Zr$_{5}$Sn$_{3}$S [P6$_{3}$/mcm] (r2SCAN-relaxed structure) was studied in r2SCAN + spin-orbit coupling, where its areal ballistic conductance for transport normal to the (0001) plane equals 0.301 ×10¹⁵ S/m², its areal ballistic conductance for transport normal to the (10$\bar{1}$0) plane equals 0.175 ×10¹⁵ S/m², its areal ballistic conductance for transport normal to the (11$\bar{2}$0) plane equals 0.181 ×10¹⁵ S/m² and its areal ballistic conductance for transport normal to the (10$\bar{1}$1) plane equals 0.270 ×10¹⁵ S/m².
NbIr [Pmma] was studied in r2SCAN + spin-orbit coupling (remark: not checked against measurements; the lattice has imaginary phonons at 295 K in one or more functionals), where its areal ballistic conductance for transport normal to the (001) plane equals 0.782 ×10¹⁵ S/m², its areal ballistic conductance for transport normal to the (100) plane equals 0.628 ×10¹⁵ S/m², its areal ballistic conductance for transport normal to the (010) plane equals 0.949 ×10¹⁵ S/m², its areal ballistic conductance for transport normal to the (110) plane equals 0.951 ×10¹⁵ S/m², its areal ballistic conductance for transport normal to the (101) plane equals 0.786 ×10¹⁵ S/m² and its areal ballistic conductance for transport normal to the (011) plane equals 0.972 ×10¹⁵ S/m².
RbAu4In2 [I4/mcm] (r2SCAN structure) was studied in r2SCAN + spin-orbit coupling, where its areal ballistic conductance for transport normal to the (001) plane equals 0.483 ×10¹⁵ S/m², its areal ballistic conductance for transport normal to the (100) plane equals 0.271 ×10¹⁵ S/m², its areal ballistic conductance for transport normal to the (110) plane equals 0.265 ×10¹⁵ S/m², its areal ballistic conductance for transport normal to the (101) plane equals 0.404 ×10¹⁵ S/m² and its areal ballistic conductance for transport normal to the (111) plane equals 0.373 ×10¹⁵ S/m².
Within LAK, LiRuIn$_{2}$ [Fm$\bar{3}$m] (r2SCAN-relaxed structure) is found to have an areal ballistic conductance for transport normal to the (001) plane of 0.765 ×10¹⁵ S/m², an areal ballistic conductance for transport normal to the (110) plane of 0.757 ×10¹⁵ S/m² and an areal ballistic conductance for transport normal to the (111) plane of 0.745 ×10¹⁵ S/m².
Within LAK, WC-type MoP (r2SCAN-relaxed structure) is found to have an areal ballistic conductance for transport normal to the (0001) plane of 0.726 ×10¹⁵ S/m², an areal ballistic conductance for transport normal to the (10$\bar{1}$0) plane of 0.579 ×10¹⁵ S/m², an areal ballistic conductance for transport normal to the (11$\bar{2}$0) plane of 0.584 ×10¹⁵ S/m² and an areal ballistic conductance for transport normal to the (10$\bar{1}$1) plane of 0.670 ×10¹⁵ S/m².
BaZnSi [P6$_{3}$/mmc] (r2SCAN-relaxed structure) was studied in LAK, where its areal ballistic conductance for transport normal to the (0001) plane equals 0.0647 ×10¹⁵ S/m², its areal ballistic conductance for transport normal to the (10$\bar{1}$0) plane equals 0.116 ×10¹⁵ S/m², its areal ballistic conductance for transport normal to the (11$\bar{2}$0) plane equals 0.116 ×10¹⁵ S/m² and its areal ballistic conductance for transport normal to the (10$\bar{1}$1) plane equals 0.112 ×10¹⁵ S/m².
CaPdCd [Pnma] (after r2SCAN structural relaxation, unit cell with b < a < c) was studied in r2SCAN + spin-orbit coupling, where its areal ballistic conductance for transport normal to the (001) plane equals 0.468 ×10¹⁵ S/m², its areal ballistic conductance for transport normal to the (100) plane equals 0.435 ×10¹⁵ S/m², its areal ballistic conductance for transport normal to the (010) plane equals 0.462 ×10¹⁵ S/m², its areal ballistic conductance for transport normal to the (110) plane equals 0.496 ×10¹⁵ S/m², its areal ballistic conductance for transport normal to the (101) plane equals 0.445 ×10¹⁵ S/m² and its areal ballistic conductance for transport normal to the (011) plane equals 0.485 ×10¹⁵ S/m².
Within LAK, HfRhSn [P$\bar{6}$2c] (r2SCAN-relaxed structure) is found to have an areal ballistic conductance for transport normal to the (0001) plane of 0.331 ×10¹⁵ S/m², an areal ballistic conductance for transport normal to the (10$\bar{1}$0) plane of 0.115 ×10¹⁵ S/m², an areal ballistic conductance for transport normal to the (11$\bar{2}$0) plane of 0.118 ×10¹⁵ S/m² and an areal ballistic conductance for transport normal to the (10$\bar{1}$1) plane of 0.236 ×10¹⁵ S/m².
D03 LaMg$_{3}$ (r2SCAN-relaxed structure) was studied in LAK, where its areal ballistic conductance for transport normal to the (001) plane equals 0.399 ×10¹⁵ S/m², its areal ballistic conductance for transport normal to the (110) plane equals 0.422 ×10¹⁵ S/m² and its areal ballistic conductance for transport normal to the (111) plane equals 0.433 ×10¹⁵ S/m².
Within GGA-PBEsol, φ-AgIn$_{2}$ [I4/mcm] (remark: not checked against measurements) is found to have an areal ballistic conductance for transport normal to the (001) plane of 0.822 ×10¹⁵ S/m², an areal ballistic conductance for transport normal to the (100) plane of 0.821 ×10¹⁵ S/m², an areal ballistic conductance for transport normal to the (110) plane of 0.757 ×10¹⁵ S/m², an areal ballistic conductance for transport normal to the (101) plane of 0.790 ×10¹⁵ S/m², an areal ballistic conductance for transport normal to the (111) plane of 0.807 ×10¹⁵ S/m² and an average Sharvin conductance per unit area over all plane orientations of 0.802 ×10¹⁵ S/m².
Within LAK, Mo$_{3}$CoB$_{3}$ [Cmcm] (r2SCAN-relaxed structure, a < b < c) is found to have an areal ballistic conductance for transport normal to the (001) plane of 0.528 ×10¹⁵ S/m², an areal ballistic conductance for transport normal to the (100) plane of 0.508 ×10¹⁵ S/m², an areal ballistic conductance for transport normal to the (010) plane of 0.379 ×10¹⁵ S/m², an areal ballistic conductance for transport normal to the (110) plane of 0.500 ×10¹⁵ S/m², an areal ballistic conductance for transport normal to the (101) plane of 0.511 ×10¹⁵ S/m² and an areal ballistic conductance for transport normal to the (011) plane of 0.457 ×10¹⁵ S/m².
Within r²SCAN, ScPdSn [P$\bar{6}$2c] (r2SCAN-relaxed structure) is found to have an areal ballistic conductance for transport normal to the (0001) plane of 0.269 ×10¹⁵ S/m², an areal ballistic conductance for transport normal to the (10$\bar{1}$0) plane of 0.115 ×10¹⁵ S/m², an areal ballistic conductance for transport normal to the (11$\bar{2}$0) plane of 0.114 ×10¹⁵ S/m² and an areal ballistic conductance for transport normal to the (10$\bar{1}$1) plane of 0.204 ×10¹⁵ S/m².
BaGaGe [P6$_{3}$/mmc] (r2SCAN-relaxed structure) was studied in HSE, where its areal ballistic conductance for transport normal to the (0001) plane equals 0.275 ×10¹⁵ S/m², its areal ballistic conductance for transport normal to the (10$\bar{1}$0) plane equals 0.302 ×10¹⁵ S/m², its areal ballistic conductance for transport normal to the (11$\bar{2}$0) plane equals 0.301 ×10¹⁵ S/m² and its areal ballistic conductance for transport normal to the (10$\bar{1}$1) plane equals 0.301 ×10¹⁵ S/m².
W2NiB2 [Immm] (r2SCAN structure, axes a < b < c) was studied in GGA-PBEsol, where its areal ballistic conductance for transport normal to the (111) plane equals 0.438 ×10¹⁵ S/m².
Within r2SCAN + spin-orbit coupling, L12 Al3Sc [Pm-3m] (remark: not checked against measurements) is found to have an areal ballistic conductance for transport normal to the (001) plane of 0.581 ×10¹⁵ S/m², an areal ballistic conductance for transport normal to the (110) plane of 0.572 ×10¹⁵ S/m², an areal ballistic conductance for transport normal to the (111) plane of 0.546 ×10¹⁵ S/m² and an average Sharvin conductance per unit area over all plane orientations of 0.569 ×10¹⁵ S/m².
LaNiBN [P4/nmm] (r2SCAN-relaxed structure) was studied in GGA-PBEsol, where its areal ballistic conductance for transport normal to the (001) plane equals 0.465 ×10¹⁵ S/m², its areal ballistic conductance for transport normal to the (100) plane equals 0.689 ×10¹⁵ S/m², its areal ballistic conductance for transport normal to the (110) plane equals 0.698 ×10¹⁵ S/m², its areal ballistic conductance for transport normal to the (101) plane equals 0.652 ×10¹⁵ S/m² and its areal ballistic conductance for transport normal to the (111) plane equals 0.671 ×10¹⁵ S/m².
LuNiPb [P$\bar{6}$2m] (r2SCAN-relaxed structure) was studied in LAK, where its areal ballistic conductance for transport normal to the (0001) plane equals 0.518 ×10¹⁵ S/m², its areal ballistic conductance for transport normal to the (10$\bar{1}$0) plane equals 0.159 ×10¹⁵ S/m², its areal ballistic conductance for transport normal to the (11$\bar{2}$0) plane equals 0.155 ×10¹⁵ S/m² and its areal ballistic conductance for transport normal to the (10$\bar{1}$1) plane equals 0.467 ×10¹⁵ S/m².
LaGeI [P$\bar{3}$m1] (r2SCAN-relaxed structure) was studied in r2SCAN + spin-orbit coupling (remark: without dispersion, so weakly bound layers or chains may lie too far apart), where its areal ballistic conductance for transport normal to the (0001) plane equals 0.0234 ×10¹⁵ S/m², its areal ballistic conductance for transport normal to the (10$\bar{1}$0) plane equals 0.241 ×10¹⁵ S/m², its areal ballistic conductance for transport normal to the (11$\bar{2}$0) plane equals 0.252 ×10¹⁵ S/m² and its areal ballistic conductance for transport normal to the (10$\bar{1}$1) plane equals 0.230 ×10¹⁵ S/m².
Within LAK, NbNiP2 [Pnma] (r2SCAN structure, axes b < a < c) is found to have an areal ballistic conductance for transport normal to the (111) plane of 0.294 ×10¹⁵ S/m².
antifluorite Rh$_{2}$As was studied in RPBE (remark: not checked against measurements), where its areal ballistic conductance for transport normal to the (001) plane equals 0.728 ×10¹⁵ S/m², its areal ballistic conductance for transport normal to the (110) plane equals 0.692 ×10¹⁵ S/m², its areal ballistic conductance for transport normal to the (111) plane equals 0.704 ×10¹⁵ S/m² and its average Sharvin conductance per unit area over all plane orientations equals 0.706 ×10¹⁵ S/m².
ZrVP [Pnma] (after r2SCAN structural relaxation, unit cell with b < a < c) was studied in GGA-PBEsol, where its areal ballistic conductance for transport normal to the (111) plane equals 0.364 ×10¹⁵ S/m².
SnP [I4mm] was studied in r2SCAN + spin-orbit coupling (remark: not checked against measurements), where its areal ballistic conductance for transport normal to the (001) plane equals 0.219 ×10¹⁵ S/m², its areal ballistic conductance for transport normal to the (100) plane equals 0.775 ×10¹⁵ S/m², its areal ballistic conductance for transport normal to the (110) plane equals 0.671 ×10¹⁵ S/m², its areal ballistic conductance for transport normal to the (101) plane equals 0.660 ×10¹⁵ S/m², its areal ballistic conductance for transport normal to the (111) plane equals 0.626 ×10¹⁵ S/m² and its average Sharvin conductance per unit area over all plane orientations equals 0.593 ×10¹⁵ S/m².
MnP-type IrSi (after r2SCAN structural relaxation, unit cell with b < a < c) was studied in HSE (remark: the lattice has imaginary phonons at 295 K in one or more functionals), where its areal ballistic conductance for transport normal to the (111) plane equals 0.556 ×10¹⁵ S/m².
Pd$_{5}$In$_{3}$ [Pbam] (r2SCAN-relaxed structure, c < a < b) was studied in HSE, where its areal ballistic conductance for transport normal to the (111) plane equals 0.483 ×10¹⁵ S/m².